Simulation summary

Sr3HfTiO7 [I4mm], -1.2% uniaxial strain along [100]
functional: PET-OMAD-S (machine-learned potential)
E_strain: 1.692 meV atom⁻¹
σ_uniaxial (tensile > 0): -3.324 GPa

MgO2Zn [R-3m, #166], -4.5% biaxial strain in the (0001) plane, other dimensions held
functional: PBEsol
E_strain: 57.76 meV atom⁻¹
half-trace of the in-plane stress tensor (compression negative): -23.40 GPa

Mn4N [Pm-3m, #221], -1.2% biaxial strain in the (111) plane
functional: PET-OMat-S (machine-learned potential)
E_strain: 3.938 meV atom⁻¹
half-trace of the in-plane stress tensor (compression negative): -5.118 GPa

Li2NbO6Ta [R3, #146], +2.4% biaxial strain in the (0001) plane
functional: PBE
E_strain: 11.66 meV atom⁻¹
half-trace of the in-plane stress tensor (compression negative): 6.902 GPa

polar orthorhombic O2Zr, +1.2% uniaxial strain along [100]
functional: PBEsol
E_strain: 1.472 meV atom⁻¹
σ_uniaxial (tensile > 0): 3.481 GPa

cubic BaSnO3 [Pm-3m], +0.5% uniaxial strain along [001]
functional: rigid-ion Morse (force field)
E_strain: 0.231 meV atom⁻¹
σ_uniaxial (tensile > 0): 1.049 GPa

CrO3 [Ama2], -1.2% biaxial strain in the (001) plane
functional: PET-OMat-S+D3(BJ) (machine-learned potential)
E_strain: 0.831 meV atom⁻¹
half-trace of the in-plane stress tensor (compression negative): -0.755 GPa

GeSiSn2 [R3m, #160], +1.2% uniaxial strain along [11-20]
functional: PET-MAD-S 1.6 (machine-learned potential)
E_strain: 0.610 meV atom⁻¹
σ_uniaxial (tensile > 0): 0.629 GPa

In3PSb2 [Imm2, #44], +1.5% uniaxial strain along [100]
functional: revPBE+D3
E_strain: 1.354 meV atom⁻¹
σ_uniaxial (tensile > 0): 0.888 GPa

Ba3O6W [R-3, #148], +0.8% biaxial strain in the (0001) plane
functional: CHGNet 0.3.0 (machine-learned potential)
E_strain: 0.604 meV atom⁻¹
half-trace of the in-plane stress tensor (compression negative): 0.622 GPa

CdMg2O6Zn3 [R3, #146], +1.2% uniaxial strain along [0001]
functional: PBEsol
E_strain: 0.558 meV atom⁻¹
σ_uniaxial (tensile > 0): 1.320 GPa

B20 FeSi, +0.8% uniaxial strain along [001]
functional: PBE
E_strain: 0.650 meV atom⁻¹
σ_uniaxial (tensile > 0): 2.436 GPa